Computed values

r2SCAN on r2SCAN+rVV10 geometries run on clean Mo(110) surface, intact adsorbed NH, surface concentration Γ = 0.89 nm⁻² finished: work function with the adsorbate = 4.39 eV
r2SCAN on r2SCAN+rVV10 geometries run on TiN(111) with a complete NH monolayer at the would-be N positions, adsorbed product of the step N-H* + Ta(NMe2)5 → N-Ta(NMe2)4* + HNMe2, surface concentration Γ = 1.08 nm⁻² (remark: an idealized termination; the product may have lower forms) finished: work function with the adsorbate = 2.89 eV
r2SCAN on r2SCAN+rVV10 geometries run on clean Cu(111) surface, intact adsorbed AlMe, surface concentration Γ = 1.14 nm⁻² finished: work function with the adsorbate = 4.41 eV
r2SCAN on r2SCAN+rVV10 geometries run on clean, distorted cubic TaN(100) surface, intact adsorbed SiF4, surface concentration Γ = 0.65 nm⁻² (remark: the thin slab distorts; the surface is metastable, as it has a lower form; partly dissociated, with a bond stretched by over 18%) finished: work function with the adsorbate = 4.06 eV
r2SCAN on r2SCAN+rVV10 geometries run on clean Ir(111) surface, adsorbed product of the step Cu(acac)2 → Cu(acac)* + acac*, surface concentration Γ = 0.98 nm⁻² (remark: the product may have lower forms) finished: work function with the adsorbate = 3.82 eV
r2SCAN on r2SCAN+rVV10 geometries run on bare Rh(111), adsorbed product of the step MoOCl4 → MoOCl3* + Cl*, coverage 1.01 per nm² (remark: the product may have lower forms) finished: work function with the adsorbate = 5.26 eV
r2SCAN on r2SCAN+rVV10 geometries run on bare NiSi(010), in the setting Pnma, whose b is the shortest axis, intact adsorbed AlMe2(OiPr), coverage 0.44 per nm² (remark: the thin slab distorts; the surface is metastable, as it has a lower form; at best metastable, as a reacted form is lower) finished: work function with the adsorbate = 4.29 eV